| compound | space group | case | functional | remark | result |
|---|---|---|---|---|---|
| Ni2Si (dinickel silicide) | Pnma | Mn_Ni defect, most stable of the symmetry-inequivalent sites, chemical-potential limits from the pure elements or the onset of spontaneous vacancies, other compounds neglected | optB86b-vdW on r2SCAN geometries | not checked against measurements | solution energy of Mn under Ni-rich conditions, relative to bulk Mn 0.70 eV; solution energy of Mn under Si-rich conditions, relative to bulk Mn -0.11 eV |
| Mo3Si (trimolybdenum silicide) | Pm-3n | Ru_Si defect, rich limits from the elemental reference phases or the onset of spontaneous vacancy formation, neglecting secondary compound phases | PBEsol on r2SCAN geometries | not checked against measurements | solution energy of Ru under Mo-rich conditions, relative to bulk Ru 0.48 eV; solution energy of Ru under Si-rich conditions, relative to bulk Ru 1.96 eV |
| Ta | Im-3m | P trapped at a vacancy, P next to 14 Ta, including the vacancy's formation, P taken from PH3 with release of H2 | r²SCAN | not checked against measurements | energy of solution ΔE_sol (ZPE not included) -0.57 eV; solution energy E_sol including zero-point energy -0.79 eV |
| Ti interstitial in hydrogenated amorphous silicon nitride (a-SiN:H, 20 at.% H) | - | charge state q = 0, lowest-energy site per supercell, averaged over supercells | r²SCAN | not checked against measurements; the glass is a bond-switching model | formation energy in the Ti-rich limit (bulk Ti reference) -0.54 eV; solution energy relative to a free titanium atom -5.19 eV |
| single interstitial Mg atom in a-TiN | - | relaxation started from the biggest holes in the network, averaged over sites | r²SCAN | not checked against measurements; a learned potential made the glass; an estimate, as the glass settled further at some sites | formation energy in the Mg-rich limit (bulk Mg reference) 0.22 eV |
| NiSi2 (nickel disilicide) | Fm-3m | Sn_Ni defect | RPBE on r2SCAN geometries | not checked against measurements | defect formation energy of dissolved Sn, chemical potentials fixed by bulk Sn and bulk Ni 4.80 eV |
| NbAl3 (niobium trialuminide) | I4/mmm | N bound to the Al vacancy, most stable of the nonequivalent Al vacancy sites, N with 3 Al and 2 Nb neighbors, including vacancy formation, N and Al chemical potentials set by N2 gas and pure Al | RPBE on rescaled r2SCAN geometries | not checked against measurements | energy of solution ΔE_sol (ZPE not included) 1.92 eV; zero-point-corrected dissolution energy (zero-point term from r²SCAN) 1.94 eV |
| Mo2N (dimolybdenum nitride) | I41/amd | Os_Mo defect | RPBE on r2SCAN geometries | not checked against measurements; the host's order may not be its lowest; the perfect host can distort, which makes this less sure; may not be converged with the cell's size | defect formation energy of dissolved Os, chemical potentials fixed by bulk Os and bulk Mo 1.22 eV |
| V2AlC (vanadium aluminum carbide) | P63/mmc | Ga_Al defect | RPBE on r2SCAN geometries | not checked against measurements | defect formation energy of dissolved Ga, chemical potentials fixed by bulk Ga and bulk Al 0.05 eV |
| an extra In atom in amorphous TiB2 | - | relaxed from the largest voids, mean over sites | r²SCAN | not checked against measurements; a learned potential made the glass; an estimate, as the glass settled further at some sites; the glass settled further at some sites | formation energy in the In-rich limit (bulk In reference) 1.47 eV |
| PtAl2 | Fm-3m | Mg on Pt's site, rich limits set by the pure elements or spontaneous vacancies, ignoring other compounds | RPBE on r2SCAN geometries | not checked against measurements | solution energy of Mg under Pt-rich conditions, relative to bulk Mg 3.84 eV; solution energy of Mg under Al-rich conditions, relative to bulk Mg 1.20 eV |
| Zr (zirconium) | P63/mmc | Ca_Zr defect | RPBE on r2SCAN geometries | not checked against measurements | Ca defect formation energy (reference: elemental bulk Ca) 1.06 eV |
| NiSi (nickel monosilicide) | Pnma | Os_Ni defect, rich limits from the elemental reference phases or the onset of spontaneous vacancy formation, neglecting secondary compound phases | RPBE on r2SCAN geometries | not checked against measurements | solution energy of Os under Ni-rich conditions, relative to bulk Os 0.34 eV; solution energy of Os under Si-rich conditions, relative to bulk Os -0.59 eV |
| Ta4N3 | I4/mmm | Sn_N defect, B1-derived structure with ordered vacancies, energetically preferred inequivalent site | r²SCAN | not checked against measurements; the ideal crystal is unstable in this method | Sn impurity formation energy, referenced to bulk Sn and N2 10.50 eV |
| Al3Ru2 | I4/mmm | Pd_Ru defect, rich limits from the elemental reference phases or the onset of spontaneous vacancy formation, neglecting secondary compound phases | r²SCAN | not checked against measurements | solution energy of Pd under Ru-rich conditions, relative to bulk Pd -0.31 eV; solution energy of Pd under Al-rich conditions, relative to bulk Pd -2.23 eV |
| VN (vanadium nitride) | P-6m2 | Nb_V defect | optB86b-vdW on r2SCAN geometries | not checked against measurements | defect formation energy of dissolved Nb, chemical potentials fixed by bulk Nb and bulk V 0.65 eV |
| isolated Ir atom dissolved in compacted a-SiO2 | - | charge state q = +2, electron chemical potential at midgap, average over the cells' most stable sites | PBEsol on r2SCAN geometries | not checked against measurements; the glass is a bond-switching model | formation energy in the Ir-rich limit (bulk Ir reference) 7.49 eV; solution energy relative to a free iridium atom -0.89 eV |
| single interstitial Ag atom in a-Ru50Zr50 | - | relaxation started from the biggest holes in the network, averaged over sites | RPBE on r2SCAN geometries | not checked against measurements; a learned potential made the glass | formation energy in the Ag-rich limit (bulk Ag reference) 0.49 eV; E_sol at the TS of the minimum-barrier hop (vs. bulk Ag) 1.52 eV |
| Ta5N6 | P63/mcm | In_i defect | RPBE on r2SCAN geometries | not checked against measurements; it pushes an atom of Ta off its site | In defect formation energy (reference: elemental bulk In) 5.19 eV |
| TaB2 (tantalum diboride) | P6/mmm | O bound to the B vacancy, O neighboring 1 B, incl. B vacancy formation, μ_O from O2(g), μ_B from pure B | RPBE on rescaled r2SCAN geometries | not checked against measurements; the real crystal is probably full of vacancies, unlike this ideal one | energy of solution ΔE_sol (ZPE not included) 0.79 eV; zero-point-corrected dissolution energy (zero-point term from r²SCAN) 0.84 eV |
| MoSi2 | I4/mmm | Cl trapped at a vacancy of Mo, Cl next to 5 Si, including the vacancy's formation, Cl taken from HCl with release of H2, removed Mo referred to the pure element | RPBE on rescaled r2SCAN geometries | not checked against measurements; vacancy energies converge slowly with the cell's size in this crystal | energy of solution ΔE_sol (ZPE not included) 7.21 eV; zero-point-corrected dissolution energy (zero-point term from r²SCAN) 7.22 eV |
| Hf (hafnium) | P63/mmc | B bound to a monovacancy, B coordination: 6 Hf, incl. E_f(vacancy), B source: B2H6, H2 released | r2SCAN+rVV10 on rescaled r2SCAN geometries | not checked against measurements; a site further from the vacancy may bind it more | energy of solution ΔE_sol (ZPE not included) 2.11 eV; zero-point-corrected dissolution energy (zero-point term from r²SCAN) 1.78 eV |
| TaSi2 (tantalum disilicide) | P6222 | In_Si defect | optB86b-vdW on r2SCAN geometries | not checked against measurements | defect formation energy of dissolved In, chemical potentials fixed by bulk In and bulk Si 1.86 eV |
| NbSi2 (niobium disilicide) | P6222 | Pt_i defect | PBEsol on r2SCAN geometries | not checked against measurements | Pt defect formation energy (reference: elemental bulk Pt) 2.41 eV |
| RhAl (rhodium aluminide) | Pm-3m | Na_Al defect, rich limits from the elemental reference phases or the onset of spontaneous vacancy formation, neglecting secondary compound phases | optB86b-vdW on r2SCAN geometries | not checked against measurements | solution energy of Na under Rh-rich conditions, relative to bulk Na 0.16 eV; solution energy of Na under Al-rich conditions, relative to bulk Na 1.89 eV |
| Pd2Si | P-62m | interstitial C, most stable site, C next to 2 Si and 3 Pd, C taken from diamond | PBEsol on rescaled r2SCAN geometries | not checked against measurements | energy of solution ΔE_sol (ZPE not included) 2.60 eV |
| TaC (tantalum carbide) | Fm-3m | Re_Ta defect, rich limits from the elemental reference phases or the onset of spontaneous vacancy formation, neglecting secondary compound phases | PBEsol on r2SCAN geometries | not checked against measurements | solution energy of Re under Ta-rich conditions, relative to bulk Re 1.93 eV; solution energy of Re under C-rich conditions, relative to bulk Re 1.50 eV |
| TaTiN2 | I41/amd | substitutional vanadium impurity at the Ti site, ordered phase of the alloy | r²SCAN | not checked against measurements | defect formation energy of dissolved V, chemical potentials fixed by bulk V and bulk Ti 1.20 eV |
| extra Sn atom in porous organosilicate glass (SiCOH) with two methyl groups to three Si | - | charge state q = +2, electron chemical potential at midgap, average over the cells' most stable sites | PBEsol on r2SCAN geometries | not checked against measurements; the glass is a bond-switching model | formation energy in the Sn-rich limit (bulk Sn reference) 3.77 eV; solution energy relative to a free tin atom 0.20 eV |
| an extra Rh atom in organosilicate glass (SiCOH) with one methyl group to three Si | - | charge +2, Fermi level at mid-gap, mean over cells' lowest sites | r2SCAN+rVV10 on r2SCAN geometries | not checked against measurements; the glass is a bond-switching model | formation energy in the Rh-rich limit (bulk Rh reference) 6.38 eV; solution energy relative to a free rhodium atom 0.60 eV |
| single interstitial Fe atom in a-Al2O3 | - | charge state q = 0, lowest-energy site per supercell, averaged over supercells | r²SCAN | not checked against measurements; a learned potential made the glass | formation energy in the Fe-rich limit (bulk Fe reference) 3.37 eV; solution energy relative to a free iron atom -1.26 eV |
| TiC (titanium carbide) | Fm-3m | La_Ti defect, rich limits from the elemental reference phases or the onset of spontaneous vacancy formation, neglecting secondary compound phases | RPBE on r2SCAN geometries | not checked against measurements | solution energy of La under Ti-rich conditions, relative to bulk La 5.57 eV; solution energy of La under C-rich conditions, relative to bulk La 5.07 eV |